Relaxed structures from a DFT study of P on B's site at the As core of the 30° Shockley partial in BAs (F-43m)

They can include metastable forms and reference structures, such as a clean host or a free molecule. Learned potentials proposed many of the starting structures, and made any amorphous part.

The host after the guest has left (288 As and 288 B atoms), relaxed in r2SCAN:
576
Lattice="18.0959 -16.6167 0.8433 17.1672 16.6167 -0.6945 0 0 13.5337" pbc="T T T"
As 10.568 7.968 -0.261
B 10.576 5.881 -0.224
As 22.317 7.935 -0.153
B 12.539 8.648 -0.166
B 24.256 8.641 -0.221
B 14.568 3.103 -0.062
As 14.524 5.178 -0.114
As 20.398 5.175 -0.096
B 16.482 5.863 -0.093
B 22.337 5.874 -0.141
As 16.464 7.935 -0.105
B 18.42 8.62 -0.102
As 12.553 10.728 -0.145
As 18.424 10.691 -0.077
B 14.529 11.403 -0.084
B 20.375 11.375 -0.1
As 18.506 2.412 -0.024
B 20.442 3.107 -0.049
As 20.399 13.444 -0.039
As 14.578 13.477 -0.015
B 16.554 14.168 0.009
As 10.756 -0.379 0.076
B 6.96 0.322 0.058
B 10.898 -2.446 0.212
B 22.654 -2.407 0.224
As 8.993 -3.187 0.342
As 24.714 -5.852 0.385
B 9.018 -5.239 0.369
As 26.69 -3.015 0.423
As 7.081 -5.929 0.486
B 26.686 -5.127 0.475
B 5.164 -2.483 0.607
B 28.712 -2.371 0.776
B 3.369 0.366 0.841
As 5.24 -0.399 0.881
As 34.789 -0.355 0.978
B 32.87 0.355 1.021
As 3.576 2.442 1.038
As 28.86 -0.293 1.157
B 5.583 3.143 1.176
As 5.611 5.208 1.203
B 29.118 3.188 1.294
As 29.141 5.237 1.318
B 7.598 5.871 1.338
B 25.253 5.913 1.436
As 25.238 7.962 1.439
B 9.575 8.672 1.397
As 9.667 2.405 1.517
As 27.185 2.522 1.484
As 11.575 5.188 1.503
As 23.323 5.192 1.536
As 13.522 7.952 1.543
As 21.434 2.419 1.642
B 11.618 3.112 1.574
B 23.361 3.126 1.58
As 17.469 5.172 1.608
B 13.536 5.875 1.561
B 19.417 5.862 1.596
As 19.396 7.929 1.585
B 15.486 8.633 1.584
B 21.343 8.619 1.552
As 15.497 10.708 1.61
As 21.34 10.682 1.572
B 17.459 11.393 1.626
B 15.647 0.342 1.745
B 21.53 0.348 1.725
As 15.567 2.413 1.654
B 17.515 3.102 1.655
As 17.499 13.468 1.691
B 19.456 14.163 1.68
As 7.952 -0.389 1.814
As 13.699 -0.356 1.764
As 19.595 -0.35 1.754
As 25.4 -0.294 1.752
B 9.835 0.347 1.783
As 15.802 -14.171 1.859
B 17.762 -13.474 1.856
As 17.806 -11.402 1.914
B 19.771 -10.716 1.938
B 15.866 -7.942 1.943
As 15.847 -5.874 1.924
B 17.795 -5.184 1.919
As 11.884 -3.126 1.912
As 17.747 -3.113 1.864
B 13.814 -2.425 1.86
B 19.693 -2.422 1.866
B 13.917 -10.695 1.956
As 13.919 -8.632 1.968
As 19.785 -8.64 1.956
B 21.75 -7.954 2.003
As 9.996 -5.9 2.049
As 21.74 -5.873 1.978
B 11.931 -5.195 1.965
B 23.702 -5.172 2.041
As 23.668 -3.092 1.966
B 8.017 -2.462 2.023
B 25.622 -2.356 2.023
B 10.015 -7.96 2.057
As 25.704 -8.65 2.153
As 27.683 -5.847 2.213
B 6.114 -5.249 2.207
As 6.117 -3.192 2.244
B 27.172 0.57 2.173
B 29.669 -5.187 2.379
As 29.711 -3.108 2.453
B 31.715 -2.436 2.529
As 2.393 -0.357 2.518
B 6.235 0.342 2.637
B 0.474 0.352 2.561
As 31.912 -0.352 2.699
B 30.034 0.352 2.776
As 6.528 2.411 2.871
As 30.087 2.456 2.927
B 28.169 5.929 3.026
B 8.575 3.04 3.119
B 26.211 3.286 3.135
As 8.581 5.15 3.077
As 26.21 5.289 3.124
As 10.557 7.96 3.125
B 10.559 5.863 3.16
B 22.344 5.87 3.24
As 22.322 7.932 3.229
B 12.532 8.643 3.221
B 24.267 8.625 3.16
As 12.546 10.728 3.243
As 12.623 2.411 3.303
As 24.328 2.457 3.275
B 14.575 3.106 3.327
B 20.449 3.104 3.332
As 14.528 5.179 3.271
As 20.403 5.173 3.286
B 16.484 5.865 3.291
As 16.466 7.937 3.278
B 18.421 8.623 3.281
As 18.426 10.694 3.305
B 14.522 11.402 3.305
B 20.378 11.381 3.283
As 20.407 13.454 3.342
As 16.663 -0.351 3.447
B 18.603 0.341 3.434
B 24.362 0.368 3.389
As 18.512 2.411 3.357
As 14.566 13.478 3.377
B 16.539 14.169 3.401
As 18.712 -14.174 3.539
B 16.752 -2.422 3.539
As 10.789 -0.378 3.51
As 22.476 -0.337 3.456
B 12.723 0.34 3.456
B 14.855 -13.462 3.577
B 20.69 -13.475 3.574
As 14.885 -11.393 3.628
As 20.742 -11.401 3.636
B 16.836 -10.706 3.614
As 16.845 -8.635 3.632
B 18.8 -7.948 3.642
As 12.923 -5.882 3.648
As 18.784 -5.875 3.623
B 14.862 -5.186 3.611
B 20.739 -5.187 3.648
As 14.814 -3.117 3.557
As 20.693 -3.114 3.586
B 10.908 -2.443 3.609
B 22.64 -2.407 3.61
B 22.717 -10.71 3.714
As 11.001 -8.64 3.726
As 22.737 -8.631 3.72
B 12.943 -7.944 3.668
As 8.986 -3.131 3.729
B 24.712 -7.944 3.809
As 24.716 -5.849 3.769
B 9.014 -5.212 3.755
As 26.705 -3.027 3.801
As 7.087 -5.935 3.865
B 26.692 -5.131 3.857
B 5.186 -2.476 3.994
B 27.234 0.566 3.999
B 28.741 -2.387 4.139
As 5.268 -0.391 4.216
B 3.373 0.347 4.235
As 34.751 -0.354 4.391
As 28.995 -0.315 4.418
B 32.833 0.355 4.436
As 3.553 2.435 4.42
B 5.547 3.134 4.527
B 29.139 3.196 4.644
As 5.598 5.205 4.577
As 27.217 2.515 4.715
As 29.148 5.242 4.689
B 7.585 5.865 4.721
B 25.253 5.91 4.847
As 25.242 7.954 4.838
B 9.569 8.67 4.783
As 9.622 2.363 4.893
B 11.597 3.088 4.949
As 11.562 5.171 4.884
As 23.321 5.192 4.927
B 13.529 5.865 4.943
As 13.518 7.944 4.925
B 21.342 8.612 4.933
As 25.526 -0.279 5.012
As 15.58 2.414 5.036
As 21.43 2.418 5.034
B 17.522 3.103 5.037
B 23.355 3.126 4.97
As 17.472 5.173 4.99
B 19.419 5.861 4.978
As 19.396 7.927 4.966
B 15.484 8.627 4.966
As 15.496 10.702 4.991
As 21.338 10.672 4.952
B 17.459 11.388 5.007
As 13.759 -0.357 5.14
B 15.683 0.342 5.124
B 21.51 0.347 5.132
As 17.499 13.461 5.07
B 19.453 14.158 5.059
B 17.752 -13.471 5.247
As 17.745 -3.115 5.249
B 13.834 -2.429 5.241
As 19.583 -0.352 5.155
B 9.791 0.305 5.213
As 15.791 -14.17 5.252
As 17.801 -11.4 5.301
B 13.922 -10.692 5.336
B 19.764 -10.709 5.326
As 19.782 -8.634 5.343
B 15.868 -7.943 5.327
As 15.847 -5.875 5.308
B 11.943 -5.206 5.345
B 17.794 -5.186 5.303
As 11.908 -3.139 5.29
As 23.68 -3.079 5.345
B 19.69 -2.424 5.253
As 13.922 -8.631 5.35
B 10.022 -7.976 5.43
B 21.747 -7.943 5.393
As 10.012 -5.924 5.414
As 21.742 -5.865 5.365
B 23.708 -5.163 5.423
B 25.647 -2.342 5.387
As 25.699 -8.653 5.536
B 8.036 -2.563 5.506
As 27.677 -5.846 5.6
B 6.112 -5.271 5.585
As 6.113 -3.224 5.63
B 29.661 -5.182 5.769
As 29.697 -3.097 5.85
B 31.695 -2.43 5.922
As 8.026 -0.561 5.877
As 2.38 -0.363 5.893
B 6.219 0.336 5.878
B 0.481 0.352 5.938
As 31.818 -0.339 6.119
B 29.865 0.387 6.204
As 6.528 2.397 6.208
As 30.038 2.47 6.32
B 28.177 5.91 6.409
B 8.57 3.038 6.492
B 26.272 3.115 6.508
As 8.577 5.145 6.455
As 26.245 5.197 6.502
B 10.556 5.858 6.54
As 10.556 7.955 6.506
B 24.262 8.621 6.538
B 22.338 5.869 6.624
As 22.319 7.928 6.611
B 12.532 8.639 6.601
As 12.548 10.723 6.623
B 24.511 0.38 6.738
As 12.631 2.406 6.677
As 18.509 2.411 6.743
As 24.349 2.439 6.651
B 14.58 3.107 6.704
B 20.444 3.106 6.717
As 14.53 5.179 6.652
As 20.399 5.173 6.67
B 16.485 5.864 6.673
As 16.466 7.936 6.661
B 18.421 8.62 6.664
As 18.424 10.69 6.687
B 14.525 11.4 6.684
B 20.376 11.372 6.663
As 20.402 13.441 6.717
As 16.662 -0.353 6.84
As 22.555 -0.338 6.818
B 12.8 0.336 6.817
B 18.591 0.339 6.826
As 14.573 13.475 6.755
B 16.548 14.167 6.779
As 18.713 -14.175 6.924
As 14.817 -3.12 6.944
B 16.753 -2.424 6.926
As 10.907 -0.384 6.87
B 14.834 -13.469 6.969
B 20.685 -13.476 6.959
As 14.877 -11.397 7.016
As 20.74 -11.404 7.021
B 16.833 -10.71 7.003
As 16.843 -8.637 7.019
B 18.8 -7.949 7.03
As 12.923 -5.888 7.035
As 18.785 -5.875 7.009
B 14.863 -5.189 6.997
B 20.742 -5.185 7.036
As 20.699 -3.11 6.97
B 10.938 -2.471 6.988
B 22.653 -2.407 6.991
B 22.715 -10.72 7.098
As 10.999 -8.65 7.111
As 22.736 -8.638 7.105
B 12.942 -7.952 7.053
B 9.053 -5.31 7.137
As 9.054 -3.29 7.114
B 24.709 -7.946 7.193
As 7.096 -5.959 7.238
As 24.712 -5.849 7.154
B 26.685 -5.126 7.243
As 26.689 -3.014 7.192
B 5.175 -2.49 7.351
B 28.712 -2.371 7.544
As 5.222 -0.386 7.485
B 3.348 0.345 7.605
As 34.787 -0.359 7.763
B 32.869 0.355 7.806
As 3.556 2.426 7.8
As 28.86 -0.292 7.926
B 5.56 3.101 7.901
As 5.604 5.18 7.957
B 29.118 3.189 8.064
As 29.141 5.238 8.087
B 7.586 5.858 8.101
B 25.254 5.907 8.204
As 25.241 7.953 8.205
B 9.57 8.665 8.163
As 9.652 2.368 8.261
As 27.184 2.523 8.253
B 11.612 3.095 8.325
B 23.36 3.124 8.347
As 11.568 5.174 8.263
As 23.323 5.189 8.303
B 13.533 5.869 8.324
As 13.519 7.947 8.308
B 15.485 8.629 8.35
B 21.342 8.609 8.316
As 21.342 10.668 8.33
As 8.104 -0.583 8.441
As 15.576 2.412 8.421
As 21.434 2.418 8.41
B 17.52 3.102 8.422
As 17.471 5.172 8.374
B 19.418 5.859 8.362
As 19.396 7.925 8.35
As 15.496 10.705 8.376
B 17.46 11.389 8.391
B 19.463 14.149 8.439
As 13.754 -0.359 8.541
As 19.595 -0.351 8.524
As 25.399 -0.294 8.52
B 9.911 0.313 8.521
B 15.68 0.341 8.52
B 21.529 0.348 8.494
As 17.501 13.464 8.456
As 15.801 -14.171 8.634
B 17.762 -13.477 8.634
As 17.747 -3.114 8.634
B 13.836 -2.431 8.631
B 19.693 -2.422 8.635
As 17.806 -11.404 8.689
B 13.917 -10.695 8.726
B 19.772 -10.721 8.717
As 13.919 -8.633 8.737
As 19.785 -8.643 8.732
B 15.866 -7.943 8.712
As 15.847 -5.875 8.694
B 11.945 -5.212 8.735
B 17.795 -5.185 8.688
As 11.912 -3.144 8.685
As 23.666 -3.092 8.735
B 10.026 -7.987 8.826
B 21.751 -7.961 8.784
As 10.018 -5.943 8.821
As 21.74 -5.877 8.754
B 23.701 -5.173 8.81
B 8.074 -2.592 8.794
B 25.62 -2.356 8.791
As 25.698 -8.658 8.917
B 6.125 -5.292 8.947
B 27.17 0.571 8.941
As 27.68 -5.851 8.979
As 6.142 -3.256 8.964
B 29.667 -5.19 9.147
B 6.356 0.283 9.077
As 29.709 -3.11 9.221
B 31.713 -2.438 9.298
As 2.446 -0.385 9.299
B 0.505 0.345 9.352
As 31.908 -0.353 9.473
B 30.031 0.353 9.549
As 6.574 2.338 9.572
As 30.086 2.457 9.698
As 8.584 5.141 9.83
B 28.169 5.927 9.8
B 8.588 3.032 9.865
B 26.21 3.287 9.904
As 26.209 5.29 9.895
B 10.56 5.858 9.92
As 10.557 7.956 9.888
B 24.266 8.618 9.927
As 24.327 2.457 10.044
As 14.527 5.178 10.035
B 22.343 5.868 10.007
As 16.465 7.934 10.044
As 22.321 7.928 9.996
B 12.532 8.641 9.986
B 18.42 8.618 10.047
As 12.546 10.726 10.009
B 20.38 11.367 10.044
As 12.622 2.408 10.062
As 18.512 2.411 10.126
B 14.574 3.105 10.089
B 20.449 3.104 10.1
As 20.403 5.172 10.054
B 16.483 5.863 10.057
As 18.426 10.687 10.069
B 14.524 11.401 10.071
As 20.413 13.432 10.094
As 14.569 13.477 10.144
As 10.83 -0.382 10.245
As 16.67 -0.351 10.226
As 22.475 -0.337 10.225
B 12.751 0.337 10.209
B 18.606 0.341 10.209
B 24.361 0.368 10.157
B 16.546 14.166 10.167
As 18.727 -14.183 10.317
B 14.855 -13.462 10.349
As 14.819 -3.117 10.332
B 16.756 -2.422 10.311
B 20.712 -13.501 10.357
As 14.884 -11.393 10.399
As 20.753 -11.424 10.414
B 16.836 -10.707 10.386
As 16.844 -8.635 10.403
B 12.943 -7.946 10.44
B 18.8 -7.949 10.413
As 12.925 -5.884 10.424
As 18.784 -5.876 10.393
B 14.864 -5.186 10.384
B 20.739 -5.187 10.419
As 20.692 -3.114 10.356
B 10.92 -2.457 10.369
B 22.639 -2.407 10.379
B 22.736 -10.766 10.497
As 22.747 -8.664 10.498
As 11.002 -8.644 10.504
As 24.714 -5.856 10.536
B 9.032 -5.258 10.519
As 9.016 -3.206 10.495
B 24.713 -7.955 10.578
As 7.088 -5.945 10.629
B 26.691 -5.135 10.623
As 26.703 -3.03 10.568
B 5.208 -2.555 10.67
As 5.482 -0.539 10.725
B 27.23 0.566 10.766
B 28.738 -2.389 10.906
B 3.52 0.311 11.02
As 34.766 -0.358 11.161
As 28.989 -0.316 11.186
B 32.84 0.354 11.206
As 3.617 2.388 11.199
B 5.636 2.971 11.333
B 29.137 3.196 11.414
As 5.645 5.116 11.368
As 27.216 2.515 11.483
As 29.147 5.242 11.461
B 7.607 5.849 11.49
B 9.572 8.666 11.548
As 9.619 2.378 11.642
As 11.563 5.175 11.647
B 25.251 5.915 11.618
As 25.238 7.963 11.613
B 11.595 3.091 11.708
B 23.354 3.128 11.739
As 23.32 5.194 11.696
B 13.531 5.866 11.707
B 19.416 5.859 11.745
As 13.52 7.946 11.691
As 19.393 7.924 11.734
B 15.486 8.628 11.732
B 21.339 8.608 11.701
As 21.331 10.666 11.721
As 25.524 -0.279 11.779
B 9.735 0.311 11.834
As 15.572 2.413 11.804
As 21.43 2.42 11.803
B 17.518 3.102 11.804
As 17.469 5.171 11.757
As 15.499 10.703 11.758
B 17.464 11.388 11.773
As 17.511 13.462 11.835
B 19.475 14.151 11.821
As 13.734 -0.354 11.916
As 19.584 -0.35 11.927
B 15.668 0.343 11.9
B 21.51 0.348 11.902
As 15.796 -14.172 12.02
B 17.761 -13.476 12.017
As 17.745 -3.114 12.019
B 13.826 -2.426 12.012
B 19.69 -2.422 12.022
As 7.797 -0.537 12.011
As 17.806 -11.403 12.07
B 13.92 -10.691 12.105
B 19.772 -10.718 12.095
As 13.921 -8.63 12.121
As 19.786 -8.64 12.11
B 15.866 -7.941 12.096
As 15.847 -5.874 12.079
As 21.744 -5.871 12.13
B 11.937 -5.2 12.118
B 17.794 -5.184 12.072
As 11.898 -3.131 12.065
As 23.68 -3.081 12.112
B 10.018 -7.969 12.211
B 21.753 -7.954 12.159
As 10.004 -5.916 12.201
B 23.709 -5.166 12.189
B 8.007 -2.548 12.194
B 25.646 -2.343 12.154
As 25.702 -8.664 12.301
As 27.678 -5.849 12.365
B 6.101 -5.275 12.352
As 6.096 -3.231 12.388
B 29.662 -5.183 12.535
As 29.697 -3.098 12.615
As 2.453 -0.376 12.649
B 31.696 -2.43 12.688
B 0.524 0.348 12.69
As 31.815 -0.339 12.882
B 29.863 0.387 12.967
As 30.037 2.468 13.085
As 6.69 2.365 13.166
As 8.615 5.177 13.228
B 28.174 5.915 13.18
B 8.642 3.096 13.289
B 26.271 3.117 13.276
As 26.243 5.2 13.27
As 12.61 2.411 13.445
As 24.349 2.44 13.418
B 24.512 0.38 13.505
As 16.65 -0.351 13.609
As 22.557 -0.338 13.585
B 12.706 0.34 13.568
B 18.585 0.341 13.595
As 18.733 -14.18 13.686
B 14.833 -13.469 13.733
B 20.713 -13.491 13.721
As 14.809 -3.115 13.714
As 20.7 -3.109 13.735
B 16.747 -2.422 13.694
As 14.877 -11.397 13.781
As 20.754 -11.414 13.782
B 16.832 -10.709 13.767
As 16.844 -8.636 13.784
B 12.938 -7.946 13.822
B 18.8 -7.948 13.793
As 12.917 -5.881 13.805
As 18.786 -5.874 13.773
B 14.858 -5.185 13.766
B 20.743 -5.184 13.798
B 22.733 -10.744 13.859
As 22.745 -8.651 13.863
As 10.995 -8.643 13.884
B 24.714 -7.951 13.957
